Computed values

We ran PBEsol on full-Heusler Sr₂AuBi and found that its E_form is -0.84 eV/atom.

We ran r²SCAN on Sb₂AsSe₂ (space group C2/m) (remark: doubtful: it includes the strain energy of another functional's geometry) and found that its E_form is -0.18 eV/atom.

When Sr₃V₂O₅H₂ (space group Immm) is calculated with r²SCAN+D3(BJ) (remark: not the ground state; doubtful: it includes the strain energy of another functional's geometry), the E_form is -2.43 eV/atom.

We ran HSE06 on TaV₅CrGa (space group Pmm2) and found that its E_form is 0.05 eV/atom.

When PbCdSnTe₃ (space group Imm2) is calculated with r²SCAN+SOC (remark: doubtful: it includes the strain energy of another functional's geometry), the E_form is -0.35 eV/atom.

When Cs₃KAg₂Sb₂ (space group Pm) is calculated with r²SCAN+SOC, the E_form is -0.50 eV/atom.

When Y₂IrSi₂ (space group P4/mbm) is calculated with r²SCAN+SOC, the E_form is -1.02 eV/atom.

We ran PBEsol on Hf₅Fe₄Cu (space group P4/mmm) and found that its E_form is -0.30 eV/atom.

When ordered In₂Se₀.₅S₀.₅ (space group C2/m) is calculated with r²SCAN, the E_form is -0.40 eV/atom.

When a free-standing 2D crystal of Hf₂ZrTi₂S₁₀ (space group C2/m) (1L nanosheet) is calculated with SOGGA (remark: doubtful: it includes the strain energy of another functional's geometry), the E_form is -1.43 eV/atom.

We ran PET-OMAD-S (machine-learned potential) on In₄GaB₃Sb₈ (space group P3m1) and found that its E_form is 0.30 eV/atom.

We ran PBEsol on Cr₃Ru (space group P4/mmm) and found that its E_form is 0.08 eV/atom.